crystal & space group & system & method & remark & result \\
\hline
LiPtRhO4 & P2_1/m & N on the O site & the study of a defect in DD-RSH-CAM (on r2SCAN's structures) & - & defect acceptor level above the VBM (DD-RSH-CAM) 0.96 eV; distance of the deepest charge transition level from the closer band edge, calculated with DD-RSH-CAM 0.96 eV \\
Li3NdOTeSe & P4/nmm & N on the O site & the study of a defect in DD-RSH-CAM (on r2SCAN+rVV10's structures) & 4f levels left out & defect acceptor level above the VBM (DD-RSH-CAM) 0.31 eV; distance of the deepest charge transition level from the closer band edge, calculated with DD-RSH-CAM 0.31 eV \\
Na3TeF & Pm-3m & interstitial H & the study of a defect in DD-RSH-CAM (with r2SCAN's lattice and size correction) & - & defect acceptor level above the VBM (DD-RSH-CAM) 2.73 eV; distance of the deepest charge transition level from the closer band edge, calculated with DD-RSH-CAM 1.58 eV; interstitial H donor level below the CBM (DD-RSH-CAM) 1.58 eV; DD-RSH-CAM formation energy of H_i⁺ at the VBM referenced to H2 gas 0.10 eV \\
ZnInAl2AsSe4 & P1 & N on the Se site & the study of a defect in DD-RSH-CAM (on r2SCAN+rVV10's structures) & - & defect acceptor level above the VBM (DD-RSH-CAM) 0.50 eV; distance of the deepest charge transition level from the closer band edge, calculated with DD-RSH-CAM 0.50 eV \\
AsS2 & P21 & interstitial H & the study of a defect in DD-RSH-CAM (with r2SCAN+rVV10's lattice and size correction) & - & defect acceptor level above the VBM (DD-RSH-CAM) 1.27 eV; distance of the deepest charge transition level from the closer band edge, calculated with DD-RSH-CAM 1.08 eV; interstitial H donor level below the CBM (DD-RSH-CAM) 1.08 eV; DD-RSH-CAM formation energy of H_i⁺ at the VBM referenced to H2 gas 0.04 eV \\
(NH4)2Cd4ClF9 & P21/m & F vacancy & the study of a defect in DD-RSH-CAM (with r2SCAN's lattice and size correction) & - & defect acceptor level above the VBM (DD-RSH-CAM) 6.31 eV \\
Zn3PCl2F & Pm & interstitial H & the study of a defect in DD-RSH-CAM (with r2SCAN's lattice and size correction) & - & defect acceptor level above the VBM (DD-RSH-CAM) 1.55 eV; distance of the deepest charge transition level from the closer band edge, calculated with DD-RSH-CAM 1.42 eV; interstitial H donor level below the CBM (DD-RSH-CAM) 1.42 eV; DD-RSH-CAM formation energy of H_i⁺ at the VBM referenced to H2 gas -0.32 eV \\
8H-ZnS & P6_3mc & S vacancy defect & the study of a defect in DD-RSH-CAM (with r2SCAN's lattice and size correction) & - & defect acceptor level above the VBM (DD-RSH-CAM) 3.59 eV; distance of the deepest charge transition level from the closer band edge, calculated with DD-RSH-CAM 1.89 eV; EC − ED of the anion vacancy (DD-RSH-CAM) 2.21 eV \\
CaI2 & P-3m1 & I vacancy defect & the study of a defect in DD-RSH-CAM (with r2SCAN+rVV10's lattice and size correction) & - & defect acceptor level above the VBM (DD-RSH-CAM) 5.01 eV; distance of the deepest charge transition level from the closer band edge, calculated with DD-RSH-CAM 1.95 eV; EC − ED of the anion vacancy (DD-RSH-CAM) 1.95 eV \\
BiAlSe3 & Ama2 & Se vacancy & the study of a defect in DD-RSH-CAM (with r2SCAN+rVV10's lattice and size correction) & - & defect acceptor level above the VBM (DD-RSH-CAM) 1.57 eV; ΔE between deepest V_anion level and nearest band edge (DD-RSH-CAM) 1.19 eV; DD-RSH-CAM donor transition level below the conduction band minimum 1.19 eV \\
Ag2InAlTe4 & I-4 & Te vacancy defect & the study of a defect in DD-RSH-CAM (with r2SCAN+rVV10's lattice and size correction) & - & defect acceptor level above the VBM (DD-RSH-CAM) 1.26 eV; ΔE between deepest V_anion level and nearest band edge (DD-RSH-CAM) 0.65 eV; DD-RSH-CAM donor transition level below the conduction band minimum 1.41 eV \\
Al2Ge5O13 & P2/m & interstitial H & the study of a defect in DD-RSH-CAM (with r2SCAN+rVV10's lattice and size correction) & - & defect acceptor level above the VBM (DD-RSH-CAM) 5.64 eV; distance of the deepest charge transition level from the closer band edge, calculated with DD-RSH-CAM 0.17 eV; interstitial H donor level below the CBM (DD-RSH-CAM) 0.17 eV; DD-RSH-CAM formation energy of H_i⁺ at the VBM referenced to H2 gas -3.27 eV \\